First-principles data

Calculations on BaCu9Si4 (space group I4/mcm) with DFT (r2SCAN) yield a highest phonon frequency of 343 cm-1, a mean phonon frequency of 190 cm-1, a Debye temperature of the mean phonon frequency of 364 K, a widest phonon gap of 14 cm-1, a zero point energy of 35.3 meV/atom and an isochoric specific heat at 298 K of 0.393 J/(g K). Calculations on CaBi2O6 (space group P42/mnm) with DFT (r2SCAN) (remark: may be too low, without LO-TO splitting) yield a highest phonon frequency of 665 cm-1. Calculations on Ti3VC4 (space group Cmmm) with DFT (r2SCAN) yield a highest phonon frequency of 766 cm-1, a mean phonon frequency of 443 cm-1, a Debye temperature of the mean phonon frequency of 850 K, a widest phonon gap of 32 cm-1, a zero point energy of 82.4 meV/atom and an isochoric specific heat at 298 K of 0.563 J/(g K). With DFT (r2SCAN), we obtain for BaGeIrO6 (space group P312) a highest phonon frequency of 730 cm-1, a mean phonon frequency of 365 cm-1, a Debye temperature of the mean phonon frequency of 701 K, a widest phonon gap of 76 cm-1, a zero point energy of 68.0 meV/atom and an isochoric specific heat at 298 K of 0.338 J/(g K). Calculations on ThOS (space group P4/nmm) with DFT (r2SCAN) yield a highest phonon frequency of 581 cm-1, a highest longitudinal phonon frequency at gamma of 580 cm-1, a mean phonon frequency of 246 cm-1, a Debye temperature of the mean phonon frequency of 472 K, a widest phonon gap of 0 cm-1 and a zero point energy of 45.7 meV/atom. Calculations on Ni3B7O13I (space group F-43c) with r²SCAN+U yield a highest phonon frequency of 1279 cm-1, a mean phonon frequency of 611 cm-1, a Debye temperature of the mean phonon frequency of 1171 K, a widest phonon gap of 9 cm-1, a zero point energy of 113.6 meV/atom and an isochoric specific heat at 298 K of 0.554 J/(g K). Experiment gives CsI (Pm-3m) a zone-centre LO phonon of 85 cm⁻¹ (CsCl type, infrared reflectivity oscillator fit) and a Debye temperature of 128 K (CsCl structure, 0 K, calorimetric, low-temperature limit, low-temperature specific heat). Calculations on B2 CsI with r²SCAN+rVV10 yield a highest phonon frequency of 92 cm-1, a highest longitudinal phonon frequency at gamma of 92 cm-1, a mean phonon frequency of 54 cm-1, a Debye temperature of the mean phonon frequency of 104 K, a widest phonon gap of 0 cm-1 and a zero point energy of 10.1 meV/atom. With r²SCAN+U, we obtain for InCr(BO3)2 (space group R-3) a highest phonon frequency of 1373 cm-1, a highest longitudinal phonon frequency at gamma of 1373 cm-1, a mean phonon frequency of 551 cm-1, a Debye temperature of the mean phonon frequency of 1057 K, a widest phonon gap of 280 cm-1 and a zero point energy of 102.5 meV/atom. With r²SCAN+rVV10, we obtain for Ta2O5 (space group C2/m) a highest phonon frequency of 1033 cm-1, a highest longitudinal phonon frequency at gamma of 1016 cm-1, a mean phonon frequency of 367 cm-1, a Debye temperature of the mean phonon frequency of 704 K, a widest phonon gap of 0 cm-1 and a zero point energy of 68.3 meV/atom. Calculations on heidornite (Na2Ca3B5O8(SO4)2(OH)2Cl) with DFT (r2SCAN) yield a highest phonon frequency of 3640 cm-1, a mean phonon frequency of 604 cm-1, a Debye temperature of the mean phonon frequency of 1159 K, a widest phonon gap of 2158 cm-1, a zero point energy of 112.4 meV/atom and an isochoric specific heat at 298 K of 0.810 J/(g K). With DFT (r2SCAN), we obtain for K2TeO3 (space group P-3) a highest phonon frequency of 772 cm-1, a highest longitudinal phonon frequency at gamma of 772 cm-1, a mean phonon frequency of 251 cm-1, a Debye temperature of the mean phonon frequency of 482 K, a widest phonon gap of 344 cm-1 and a zero point energy of 46.8 meV/atom. With r²SCAN+U, we obtain for MnRhAsO6 (space group P-31c) (remark: has imaginary modes; may be too low, without LO-TO splitting) a highest phonon frequency of 673 cm-1. With DFT (r2SCAN), we obtain for ZnScAlO4 (space group Imma) a highest phonon frequency of 753 cm-1, a highest longitudinal phonon frequency at gamma of 753 cm-1, a mean phonon frequency of 397 cm-1, a Debye temperature of the mean phonon frequency of 761 K, a widest phonon gap of 0 cm-1 and a zero point energy of 73.7 meV/atom. Calculations on MnIn(BF4)2 (space group P-3m1) with r²SCAN+U (remark: has imaginary modes; may be too low, without LO-TO splitting) yield a highest phonon frequency of 1142 cm-1. Calculations on C12H12CdCl2N2O2 (space group P-1) with r²SCAN+rVV10 yield a highest phonon frequency of 3201 cm-1, a mean phonon frequency of 1088 cm-1, a Debye temperature of the mean phonon frequency of 2087 K, a widest phonon gap of 1399 cm-1, a zero point energy of 202.3 meV/atom and an isochoric specific heat at 298 K of 0.748 J/(g K). Calculations on Sr3Cr(BO3)3 (space group R-3) with r²SCAN+U yield a highest phonon frequency of 1351 cm-1, a highest longitudinal phonon frequency at gamma of 1333 cm-1, a mean phonon frequency of 486 cm-1, a Debye temperature of the mean phonon frequency of 932 K, a widest phonon gap of 247 cm-1 and a zero point energy of 90.4 meV/atom. Calculations on La2ZnMnO6 (space group P21/c) with r²SCAN+U yield a highest phonon frequency of 679 cm-1, a mean phonon frequency of 316 cm-1, a Debye temperature of the mean phonon frequency of 605 K, a widest phonon gap of 31 cm-1, a zero point energy of 58.7 meV/atom and an isochoric specific heat at 298 K of 0.406 J/(g K). Calculations on Mg3ZnSe4 (space group P-43m) with r²SCAN+rVV10 yield a highest phonon frequency of 343 cm-1, a highest longitudinal phonon frequency at gamma of 343 cm-1, a mean phonon frequency of 184 cm-1, a Debye temperature of the mean phonon frequency of 352 K, a widest phonon gap of 63 cm-1 and a zero point energy of 34.2 meV/atom. Calculations on full-Heusler Fe2TiGe (space group Fm-3m) with DFT (r2SCAN) yield a highest phonon frequency of 390 cm-1, a highest longitudinal phonon frequency at gamma of 384 cm-1, a mean phonon frequency of 251 cm-1, a Debye temperature of the mean phonon frequency of 482 K, a widest phonon gap of 0 cm-1 and a zero point energy of 46.7 meV/atom. With DFT (r2SCAN), we obtain for Ba3La4O9 (space group R3) a highest phonon frequency of 596 cm-1, a mean phonon frequency of 213 cm-1, a Debye temperature of the mean phonon frequency of 408 K, a widest phonon gap of 11 cm-1, a zero point energy of 39.6 meV/atom and an isochoric specific heat at 298 K of 0.321 J/(g K). Calculations on YAgTe2 (space group P3m1) with r²SCAN+rVV10 yield a highest phonon frequency of 195 cm-1, a highest longitudinal phonon frequency at gamma of 195 cm-1, a mean phonon frequency of 101 cm-1, a Debye temperature of the mean phonon frequency of 194 K, a widest phonon gap of 0 cm-1 and a zero point energy of 18.8 meV/atom. With DFT (r2SCAN), we obtain for AgZn3(CO3)4 (space group C2) (remark: may be too low, without LO-TO splitting) a highest phonon frequency of 1581 cm-1. With r²SCAN+rVV10, we obtain for CsAuSe (space group Cmcm) a highest phonon frequency of 240 cm-1 and a highest longitudinal phonon frequency at gamma of 240 cm-1. With r²SCAN+rVV10, we obtain for Rb2YBiSe4 (space group P2/m) a highest phonon frequency of 212 cm-1, a highest longitudinal phonon frequency at gamma of 212 cm-1, a mean phonon frequency of 109 cm-1, a Debye temperature of the mean phonon frequency of 208 K, a widest phonon gap of 0 cm-1 and a zero point energy of 20.2 meV/atom.